Calculations on interstitial Co in rutile GeO2 (P42/mnm) with DD-RSH-CAM yield a distance from the Co atom to its nearest neighbour, O (charge +3) of 1.79 Å, a distance from the Co atom to its nearest neighbour, O (charge +2) of 1.86 Å and a distance from the Co atom to its nearest neighbour, O (charge +1) of 1.84 Å.
Calculations on Co on Ti's site in Pb2ZrTiO6 (R3m) with hybrid DFT (HSE06) yield a distance from the Co atom to its nearest neighbour, O (charge +3) of 1.93 Å, a displacement of the Co atom from the lattice site (charge +3) of 0.18 Å, a distance from the Co atom to its nearest neighbour, O (charge -1) of 1.81 Å, a displacement of the Co atom from the lattice site (charge -1) of 0.10 Å, a distance from the Co atom to its nearest neighbour, O (charge -2) of 2.06 Å and a displacement of the Co atom from the lattice site (charge -2) of 0.09 Å.
With DFT (r2SCAN), we obtain for a cobalt substitutional on lithium (Co_Li) in ferroelectric lithium metatantalate (R3c) a distance from the Co atom to its nearest neighbour, O (charge +2) of 1.92 Å, a displacement of the Co atom from the lattice site (charge +2) of 0.32 Å, a distance from the Co atom to its nearest neighbour, O (charge +1) of 2.03 Å, a displacement of the Co atom from the lattice site (charge +1) of 0.06 Å, a distance from the Co atom to its nearest neighbour, O (charge 0) of 2.14 Å and a displacement of the Co atom from the lattice site (charge 0) of 0.30 Å.